We ran ωB97M-V//ωB97X-D3(BJ) on the gas-phase dissociative ionization e⁻ + CH2(SiMe3)2 → (CH3)3SiCH2Si(CH2)(CH3)2⁺ (rearranged) + H + 2 e⁻ (parent molecule: bis(trimethylsilyl)methane) (remark: not checked against measurements) and found that its thermochemical threshold energy at 0 K is 10.06 eV. We ran r2SCAN-D4//ωB97X-D3(BJ) on dissociative electron ionisation of an isolated NiOCl molecule giving neutral NiO, Cl⁺ and 2 outgoing electrons (remark: not checked against measurements) and found that its thermochemical threshold energy at 0 K is 16.80 eV. When the gas-phase dissociative electron attachment e⁻ + Al(OEt)2 → Al(OEt) + OEt⁻ is calculated with PBE0-D3(BJ)//ωB97X-D3(BJ) (remark: not checked against measurements), the thermochemical threshold energy at 0 K is 1.15 eV. We ran CCSD(T)//ωB97X-D3(BJ) on the gas-phase ion-pair formation e⁻ + Zr(NEtMe) → Zr⁻ + NEtMe⁺ (rearranged) + e⁻ (remark: not checked against measurements; a ground state's spin is unsure; an atom's spin-orbit lowering may be too small) and found that its thermochemical threshold energy at 0 K is 8.52 eV. When the gas-phase DI process e⁻ + FeF2(CO)2 → 2e⁻ + FeF2(CO)⁺ + CO is calculated with PBE0-D3(BJ)//ωB97X-D3(BJ) (remark: not checked against measurements), the thermochemical threshold energy at 0 K is 10.32 eV. When the gas-phase dissociative ionization e⁻ + SnMe3(NEt2) → SnMe2(NEt2) + CH3⁺ + 2 e⁻ is calculated with ωB97M-V//ωB97X-D3(BJ) (remark: not checked against measurements), the thermochemical threshold energy at 0 K is 12.60 eV. We ran r2SCAN-D4//ωB97X-D3(BJ) on the gas-phase dissociative ionization e⁻ + SbPhCl2 → SbPhCl + Cl⁺ + 2 e⁻ (remark: not checked against measurements) and found that its thermochemical threshold energy at 0 K is 16.39 eV. When dissociative electron ionisation of an isolated TiBr2 molecule giving neutral TiBr, Br⁺ and 2 outgoing electrons is calculated with B2GP-PLYP-D3(BJ)//ωB97X-D3(BJ) (remark: not checked against measurements), the thermochemical threshold energy at 0 K is 16.11 eV.